Computed values

At the r²SCAN level, iron(II) pyrophosphate (P2₁/c) shows a largest local spin magnetic moment μ_spin of 3.514 μ_B.
At the r2SCAN+rVV10 level, NiSe2V2O10 (P-1) shows a largest local spin magnetic moment μ_spin of 1.649 μ_B.
At the r²SCAN level, a neutral bromine vacancy (site 2 of 2) in Cs₂AsBr₅ (I4mm) (32 atoms per supercell) (remark: doubtful) shows a largest local spin magnetic moment μ_spin of 0.532 μ_B.
At the r2SCAN+D3(BJ) level, a neutral Cl vacancy in KLiCu2Cl4 (I222) (32-atom cell) (remark: doubtful: the result may have an error that comes from the set-up or the analysis) shows a largest local spin magnetic moment μ_spin of 0.133 μ_B.